Simulation summary

r²SCAN+rVV10 predicts that a $\mathrm{Ni_{i}}$ center in rhombohedral Bi$_2$Te$_3$ in R-3m, rhombohedral (remark: a lower state may be missing) has a number of unpaired spins in charge state +2 of 2, a number of unpaired spins in charge state +1 of 1, a number of unpaired spins in charge state 0 of 0.0, a m$_{loc}$(Ni), q = +2, PAW-sphere projection of 1.08 μB and a m$_{loc}$(Ni), q = +1, PAW-sphere projection of 0.69 μB.
DFT-r2SCAN gives a $\mathrm{Pd_{Mg}}$ center in ordered Mg$_{0.5}$Zn$_{0.5}$O in Pmc2$_1$, orthorhombic (ordered alloy) (remark: the spin is unsure) a number of unpaired spins in charge state +2 of 2, a number of unpaired spins in charge state +1 of 3, a number of unpaired spins in charge state 0 of 2, a number of unpaired spins in charge state -1 of 1, a m$_{loc}$(Pd), q = +2, PAW-sphere projection of 0.91 μB and a m$_{loc}$(Pd), q = +1, PAW-sphere projection of 1.57 μB.
DFT-r2SCAN gives Rh on Ge's site in rutile GeO2 in P42/mnm (remark: the spin is unsure) a number of unpaired spins in charge state +1 of 2, a number of unpaired spins in charge state 0 of 1, a number of unpaired spins in charge state -1 of 0.0, a m$_{loc}$(Rh), q = +1, PAW-sphere projection of 1.02 μB and a m$_{loc}$(Rh), q = 0, PAW-sphere projection of 0.64 μB.
r²SCAN+rVV10 gives a $\mathrm{Sr_{Mo}}$ center in 2H-MoSe$_2$ in P6$_3$/mmc, hexagonal (remark: the spin is unsure) a number of unpaired spins in charge state 0 of 0.0, a number of unpaired spins in charge state -2 of 2 and a m$_{loc}$(Sr), q = -2, PAW-sphere projection of 0.06 μB.
r²SCAN+rVV10 predicts that a $\mathrm{Mo_{Pb}}$ center in galena (PbS) in Fm-3m, cubic (remark: the spin is unsure) has a number of unpaired spins in charge state +4 of 0.0, a number of unpaired spins in charge state +3 of 1, a number of unpaired spins in charge state +2 of 2, a number of unpaired spins in charge state +1 of 3, a m$_{loc}$(Mo), q = +3, PAW-sphere projection of 1.41 μB and a m$_{loc}$(Mo), q = +2, PAW-sphere projection of 1.93 μB.
r²SCAN+rVV10 predicts that Nb on Bi's site in BiSbTe3 in P2/m (an ordered alloy) (remark: the spin is unsure) has a number of unpaired spins in charge state +2 of 0.0, a number of unpaired spins in charge state +1 of 1, a number of unpaired spins in charge state 0 of 2, a number of unpaired spins in charge state -1 of 3, a m$_{loc}$(Nb), q = +1, PAW-sphere projection of 0.83 μB and a m$_{loc}$(Nb), q = 0, PAW-sphere projection of 1.36 μB.
r²SCAN+rVV10 predicts that a $\mathrm{Sn_{Se}}$ center in γ-InSe in R3m, rhombohedral (substitutional site 3a, coordination number 3 with In ligands, mean bond length at the site 2.65 Å) has a number of unpaired spins in charge state +2 of 0.0.
DFT-r2SCAN gives a $\mathrm{Mn_{i}}$ center in zinc-blende BP (remark: a lower state may be missing) a number of unpaired spins in charge state +2 of 5, a number of unpaired spins in charge state -1 of 2, a m$_{loc}$(Mn), q = +2, PAW-sphere projection of 3.35 μB and a m$_{loc}$(Mn), q = -1, PAW-sphere projection of 1.54 μB.
DFT-r2SCAN predicts that a $\mathrm{Pt_{i}}$ center in ordered Ga$_{0.875}$Al$_{0.125}$As in F-43m, cubic (ordered alloy) (remark: the spin is unsure; a lower state may be missing) has a number of unpaired spins in charge state +1 of 1, a number of unpaired spins in charge state 0 of 0.0 and a m$_{loc}$(Pt), q = +1, PAW-sphere projection of 0.15 μB.
DFT-r2SCAN gives a $\mathrm{Sn_{Al}}$ center in ordered In$_{0.25}$Al$_{0.75}$P in P-43m, cubic (ordered alloy) a number of unpaired spins in charge state +1 of 0.0 and a number of unpaired spins in charge state 0 of 1.
r²SCAN+rVV10 predicts that a $\mathrm{Pt_{Mo}}$ center in 2H-MoTe$_2$ (remark: the spin is unsure) has a number of unpaired spins in charge state +2 of 0.0, a number of unpaired spins in charge state +1 of 1 and a m$_{loc}$(Pt), q = +1, PAW-sphere projection of 0.04 μB.
DFT-r2SCAN gives Ag on Ta's site in ferroelectric LiTaO3 in R3c (remark: the spin is unsure) a number of unpaired spins in charge state +4 of 2, a number of unpaired spins in charge state 0 of 0.0, a number of unpaired spins in charge state -1 of 1, a number of unpaired spins in charge state -2 of 2, a number of unpaired spins in charge state -3 of 1 and a number of unpaired spins in charge state -4 of 0.0.
r²SCAN+rVV10 gives a $\mathrm{C_{i}}$ center in rhombohedral Bi$_2$Se$_3$ (remark: the spin is unsure; a lower state may be missing) a number of unpaired spins in charge state +4 of 0.0, a number of unpaired spins in charge state +3 of 1, a number of unpaired spins in charge state +2 of 0.0, a number of unpaired spins in charge state +1 of 1, a number of unpaired spins in charge state 0 of 2 and a number of unpaired spins in charge state -2 of 0.0.